DFT results

* SiO2(101) surface in the α-cristobalite phase with a silanol number of 4.9 OH/nm² (single silanols), etch step (*O)2Si(OH)2 + H2O(g) → (*O)Si(OH)3 + *OH (H2O breaking the Si-O back bond, with a neighbouring group of the surface as the proton's relay; once the site has reacted with 1 H2O), 1.63 nm² surface cell: transition-state theory on HSE06-D3(BJ)//r2SCAN+rVV10 with a ωB97M-V cluster correction (remark: r2SCAN+rVV10 missed its lab check on barriers; a higher saddle may lie on the way) log10(r/s⁻¹) for barrier crossing per vacant site from the gas at 1 Torr and 25 °C -22.3, log10(r/s⁻¹) for barrier crossing per vacant site from the gas at 1 Torr and 250 °C -12.4, log10(r/s⁻¹) for barrier crossing per vacant site from the gas at 1 Torr and 600 °C -7.0, log10 of the elementary-step rate constant in s⁻¹ from the adsorbed state at T = 25 °C -21.9, log10 of the elementary-step rate constant in s⁻¹ from the adsorbed state at T = 250 °C -7.6, log10 of the elementary-step rate constant in s⁻¹ from the adsorbed state at T = 600 °C -0.1
* (0001) face of ruthenium with 0.25 monolayer of atomic oxygen in a (2×2) superstructure on threefold hcp sites, reaction H2O → OH* + H* (dissociative adsorption), 1.01 nm² surface cell: transition-state theory on r2SCAN+rVV10 (remark: this method missed its lab check on barriers) log10(rate/s⁻¹) per free site from the gas at 1 Torr, 300 °C 4.7, log10(rate/s⁻¹) per free site from the gas at 1 Torr, 400 °C 4.4, log10 k_ads→TS (k in s⁻¹) at 100 °C 3.6, log10 k_ads→TS (k in s⁻¹) at 200 °C 5.5, log10 k_ads→TS (k in s⁻¹) at 300 °C 6.8, log10 k_ads→TS (k in s⁻¹) at 400 °C 7.7
* stepped Si(001)-(2×1) with rebonded SB steps, H-terminated except at the reaction site, reaction Ge2H6(g) → GeH3* + GeH3* (dissociative adsorption) at two neighbouring rebonded atoms at a step's foot (bare Ge and bare Ge), 4.73 nm² surface cell: transition-state theory on HSE06-D3(BJ)//r2SCAN+rVV10 (remark: r2SCAN+rVV10 missed its lab check on barriers) log10(rate/s⁻¹) per free site from the gas at 1 Torr, 400 °C 2.3, log10(rate/s⁻¹) per free site from the gas at 1 Torr, 600 °C 2.2, log10(rate/s⁻¹) per free site from the gas at 1 Torr, 800 °C 2.1, log10(rate/s⁻¹) per free site from the gas at 1 Torr, 1000 °C 2.1, log10 k_ads→TS (k in s⁻¹) at 400 °C 8.2, log10 k_ads→TS (k in s⁻¹) at 600 °C 9.1
* H-covered Si(001)-2×1, reaction SnH4(g) + H* → SnH3* + H2(g) (exchange with a surface group; the molecule's Sn atom gives one of its own H atoms to the leaving group, and takes the surface's) at a surface Si atom, 2.36 nm² cell: transition-state theory on RPBE//r2SCAN+rVV10 (remark: not checked against measurements) log10(rate/s⁻¹) per free site from the gas at 1 Torr, 400 °C -11.1, log10(rate/s⁻¹) per free site from the gas at 1 Torr, 600 °C -7.4, log10(rate/s⁻¹) per free site from the gas at 1 Torr, 800 °C -5.0, log10(rate/s⁻¹) per free site from the gas at 1 Torr, 1000 °C -3.3
* H-precovered 4H-SiC(0001) surface with bilayer steps, bare only where the reaction needs open sites, reaction SiH3CH3(g) → SiH2CH3* + H* (dissociative adsorption; SiH2CH3 goes to the C atom and H to the Si atom) at an atom of a step's edge and a top atom bonded to it (bare C and bare Si), 2.62 nm² surface cell: transition-state theory on r2SCAN+rVV10 (remark: this method missed its lab check on barriers) log10(rate/s⁻¹) per free site from the gas at 1 Torr, 1100 °C 2.6, log10(rate/s⁻¹) per free site from the gas at 1 Torr, 1350 °C 2.5, log10(rate/s⁻¹) per free site from the gas at 1 Torr, 1600 °C 2.5, log10 k_ads→TS (k in s⁻¹) at 1100 °C 10.8, log10 k_ads→TS (k in s⁻¹) at 1350 °C 10.9, log10 k_ads→TS (k in s⁻¹) at 1600 °C 11.1
* clean Ge(100)-p(2×2) with buckled dimers, etch step CH3Cl(g) → CH3 (on 1 Ge) + Cl (on 1 Ge) (CH3Cl breaking its C-Cl bond), 1.28 nm² surface cell: transition-state theory on rev-vdW-DF2//r2SCAN+rVV10 (remark: not checked against measurements) log10(rate/s⁻¹) per free site, from the gas at 1 Torr and 25 °C 3.9, log10(rate/s⁻¹) per free site, from the gas at 1 Torr and 250 °C 3.1, log10(rate/s⁻¹) per free site, from the gas at 1 Torr and 600 °C 2.9, log10 k_ads→TS (s⁻¹) at 25 °C, adsorbed state as reactant 7.7, log10 k_ads→TS (s⁻¹) at 250 °C, adsorbed state as reactant 9.6, log10 k_ads→TS (s⁻¹) at 600 °C, adsorbed state as reactant 10.6
* YF3(010) slab, ligand transfer F* + SiCl2(CH3)2 → Cl* + SiFCl(CH3)2, which hands Cl to a top Y atom (originally bonded to 8 F), 1.66 nm² surface cell: transition-state theory on HSE06-D3(BJ)//r2SCAN+rVV10 (remark: r2SCAN+rVV10 missed its lab check on barriers; a higher saddle may lie on the way; the saddle covers only a later part of the step) log10(rate/s⁻¹) per free site, from the gas at 1 Torr and 150 °C 1.0, log10(rate/s⁻¹) per free site, from the gas at 1 Torr and 250 °C 0.9, log10(rate/s⁻¹) per free site, from the gas at 1 Torr and 350 °C 0.9, log10 k_ads→TS (s⁻¹) at 150 °C, adsorbed state as reactant 5.8, log10 k_ads→TS (s⁻¹) at 250 °C, adsorbed state as reactant 7.0, log10 k_ads→TS (s⁻¹) at 350 °C, adsorbed state as reactant 7.9
* β-Si3N4(0001) with 6.0 NH2 and 6.0 NH per nm², etch step (*N)2(*NH)SiF + MeOH(g) → (*N)2SiF(OCH3)···*NH2 (MeOH adding across the Si-N back bond (to *NH)), 1.50 nm² cell: transition-state theory on HSE06-D3(BJ)//r2SCAN+rVV10 (remark: r2SCAN+rVV10 missed its lab check on barriers) log10(rate/s⁻¹) per free site, from the gas at 1 Torr and 25 °C -23.7, log10(rate/s⁻¹) per free site, from the gas at 1 Torr and 250 °C -13.1, log10(rate/s⁻¹) per free site, from the gas at 1 Torr and 600 °C -7.2, log10 k_ads→TS (s⁻¹) at 25 °C, adsorbed state as reactant -19.9, log10 k_ads→TS (s⁻¹) at 250 °C, adsorbed state as reactant -6.4, log10 k_ads→TS (s⁻¹) at 600 °C, adsorbed state as reactant 0.8
* H-covered Si0.75Ge0.25(001)-2×1, coherently strained to Si (−1.0% in-plane strain), reaction SiCl2(g) + H* → SiHCl2* (insertion in a surface bond) at a surface Si atom, 2.36 nm² surface cell: transition-state theory on HSE06-D3(BJ)//r2SCAN+rVV10 (remark: not checked against measurements; one random arrangement of the alloy) log10(rate/s⁻¹) per free site from the gas at 1 Torr, 400 °C 2.2, log10(rate/s⁻¹) per free site from the gas at 1 Torr, 600 °C 2.0, log10(rate/s⁻¹) per free site from the gas at 1 Torr, 800 °C 2.0, log10(rate/s⁻¹) per free site from the gas at 1 Torr, 1000 °C 2.0, log10 k_ads→TS (k in s⁻¹) at 400 °C 6.6, log10 k_ads→TS (k in s⁻¹) at 600 °C 7.9